Calculated properties

Crystal, Space group, Functional, Remark, Result
P2 Pb2 Yb1, "R-3m, No. 166", r2SCAN+rVV10, -, optical reflectivity R at 450 nm 41 %; optical reflectivity R at 550 nm 38 %; optical reflectivity R at 633 nm 40 %; optical reflectivity R at 650 nm 40 %
I5 K4 Tl1, "I4/mmm, No. 139", r2SCAN+rVV10, -, hull distance 4 meV/atom; cohesive energy Ec 2.83 eV atom⁻¹; density 3.86 g/cm3; formation energy with SOC -1.467 eV atom⁻¹
Hf6 Ir1 Rh5, "Immm, No. 71", r²SCAN, -, optical reflectivity R at 450 nm 32 %; optical reflectivity R at 550 nm 33 %; optical reflectivity R at 633 nm 58 %; optical reflectivity R at 650 nm 61 %
Au8InGa2, C2/m, r²SCAN, -, unscreened plasma frequency 6.25 eV; rms band velocity at the Fermi level 10.7 ×10⁵ m/s; resistivity–mean free path product (ρλ) 14.0 ×10⁻¹⁶ Ω m²; smallest principal plasma frequency 5.81 eV; Drude plasma energy (maximum over directions) 6.56 eV; best-axis ρλ 12.8 ×10⁻¹⁶ Ω m²
Au1 Ge1 Zn1, "F-43m, No. 216", r²SCAN, -, real part of the relative permittivity at 633 nm -0.78; imaginary part of the dielectric constant at a wavelength of 633 nm 14
Zr2Pd5Pt, Pbam, r²SCAN, -, Fermi-level density of states g(EF) in the presence of SOC 0.23 per eV per atom
C12H20O4, "P21, No. 4", r2SCAN+rVV10, -, ratio of bulk to shear moduli (K/G) 1.64; longitudinal sound velocity 3.95 km/s; shear sound velocity 2.29 km/s; average sound velocity 2.54 km/s; TD 388 K; minimum lattice thermal conductivity 1.2 W m⁻¹ K⁻¹
CoPt9Zn2, P4/mmm, r²SCAN, "metallic, and in good metals electrons carry most of the heat", ratio of bulk to shear moduli (K/G) 2.90; longitudinal sound velocity 4.37 km/s; shear sound velocity 2.13 km/s; average sound velocity 2.39 km/s; TD 291 K; minimum lattice thermal conductivity 0.80 W m⁻¹ K⁻¹
Br8 Co1 Mg3, "R-3m, No. 166", HSE, -, calculated direct band gap 3.77 eV
Co1 Ho1 Si1, "Pnma, No. 62", r²SCAN, -, formation energy -0.70 eV atom⁻¹
cubic barium tin oxide, "Pm-3m, No. 221", r²SCAN, -, 5p-projected electron count per Ba site in the occupied bands 5.9; DOS-weighted average of E − E_VBM over occupied Ba 5p states -10.25 eV; 5s-projected electron count per Sn site in the occupied bands 0.6; DOS-weighted average of E − E_VBM over occupied Sn 5s states -6.68 eV; 5p-projected electron count per Sn site in the occupied bands 0.9; DOS-weighted average of E − E_VBM over occupied Sn 5p states -3.88 eV
Co2 Nb1 Ti3, "P4/mmm, No. 123", r²SCAN, -, magnetic moment at the Co site 1.40 μ_B
Ca3 Mo1 N4, "Pmn21, No. 31", r²SCAN, -, effective mass of electrons 2.30 m₀
Cs1 Li6 Nb1 O6, "R-3m, No. 166", r²SCAN, -, effective mass of electrons 3.30 m₀
Au4 Ca1 Zn6, "P-6m2, No. 187", r²SCAN, -, Fermi-level density of states g(EF) in the presence of SOC 0.33 per eV per atom
ScNbAl4, F-43m, r²SCAN, -, g(EF) 0.065 per eV per atom
BaIr2P2, P3221, r²SCAN, -, 5p-projected electron count per Ba site in the occupied bands 6.0; DOS-weighted average of E − E_VBM over occupied Ba 5p states -13.01 eV; 5d-projected electron count per Ir site in the occupied bands 8.0; DOS-weighted average of E − E_VBM over occupied Ir 5d states -3.37 eV; 3p-projected electron count per P site in the occupied bands 3.7; DOS-weighted average of E − E_VBM over occupied P 3p states -4.61 eV
Mg2TeO5, C2/c, r²SCAN, -, electron effective mass along the b axis 0.43 m₀; electron m* at 2° relative to the a–b plane normal 0.47 m₀; electron effective mass me* at 2° from a 0.56 m₀
ordered Rb0.5Li0.5HgCl3, "R-3, No. 148", r2SCAN+rVV10, -, magnitude of the Li quadrupole coupling constant 0.0095 MHz; highest Li NQR frequency 0.0048 MHz; electric field gradient Vzz at Cl -6.90 ×10²¹ V/m²; (Vxx − Vyy)/Vzz at the Cl site 0.49; magnitude of the Cl quadrupole coupling constant 13.6 MHz; highest Cl NQR frequency 7.09 MHz
Hf3Ir3GaGe2, P-62m, r²SCAN, "metallic, and in good metals electrons carry most of the heat", ratio of bulk to shear moduli (K/G) 2.09; longitudinal sound velocity 4.82 km/s; shear sound velocity 2.61 km/s; average sound velocity 2.91 km/s; TD 341 K; minimum lattice thermal conductivity 0.87 W m⁻¹ K⁻¹
C14H10CuN2O8, "P-1, No. 2", r2SCAN+rVV10, -, effective mass of electrons 7.50 m₀
Cr1 K2 Mo1 N4, "P1, No. 1", r²SCAN, -, 3p-projected electron count per K site in the occupied bands 6.0; DOS-weighted average of E − E_VBM over occupied K 3p states -14.96 eV; 3d-projected electron count per Cr site in the occupied bands 4.3; DOS-weighted average of E − E_VBM over occupied Cr 3d states -3.73 eV; 4d-projected electron count per Mo site in the occupied bands 3.9; DOS-weighted average of E − E_VBM over occupied Mo 4d states -5.01 eV
Sr2ZnSbAs, Cmc21, r2SCAN+rVV10, -, rate of change of the band gap with pressure -20.9 meV/GPa; calculated change in band gap per unit volumetric strain 0.81 eV; calculated V(∂Eg^dir/∂V) 0.62 eV; modulus of hydrostatic compression 38.9 GPa
F2 Fe3 O2, "Pmma, No. 51", r2SCAN+U, -, effective mass of electrons 0.65 m₀
Ir1 Na4 O5, "I4, No. 79", r²SCAN, -, Ir–O nearest-neighbor distance 1.86 Å; Na–O nearest-neighbor distance 2.29 Å
Ac1 N2 Nb1 O1, "P4mm, No. 99", r²SCAN, -, effective mass of electrons 0.20 m₀
Ag1 Gd1 S3 Sr1, "C2/m, No. 12", r2SCAN shifted to the HSE06 gap, -, calculated absorption edge offset above Eg 0.68 eV; direct absorption onset at α = 10 μm⁻¹ 3.16 eV; direct optical absorption coefficient α at λ = 589 nm 0.11 per μm; photovoltaic efficiency limit of a 0.5 μm film from direct optical transitions 10.5 %
Bi1 Ce1 O2 Pu1, "I4mm, No. 107", r²SCAN, -, 5d-projected electron count per Ce site in the occupied bands 1.5; normalized first moment of the occupied Ce 5d projected density of states about EF -4.35 eV; 4f-projected electron count per Ce site in the occupied bands 1.1; normalized first moment of the occupied Ce 4f projected density of states about EF -0.74 eV; 6s-projected electron count per Bi site in the occupied bands 1.6; normalized first moment of the occupied Bi 6s projected density of states about EF -10.55 eV
Sc2Mg2Ag2CdTl, P-4m2, r²SCAN, -, σ_abs/V for a small spherical nanoparticle in water at λ = 400–700 nm 17 μm²/μm³; σ_abs/V for a small spherical nanoparticle in water at λ = 700–1350 nm 6.4 μm²/μm³
Br2 Rb5 Te2, "Cmce, No. 64", r2SCAN+rVV10, -, average QTAIM charge of Rb 0.79 e; average QTAIM charge of Te -1.13 e; average QTAIM charge of Br -0.86 e
Br1 Cl7 Nb3, "Cm, No. 8", r2SCAN+rVV10, -, in-plane hole mass 2.7 m₀; DOS effective mass m*_DOS (holes) 1.8 m₀; valence-band effective DOS at 300 K 5.9e+19 cm⁻³; separation of the two highest valence bands in the VBM spin channel 1.13 eV; energy separation between the spin-up and spin-down valence-band maxima 0.97 eV
Na2Ce3Br8, P1, r2SCAN+U, -, hull distance 42 meV/atom; density 4.24 g/cm3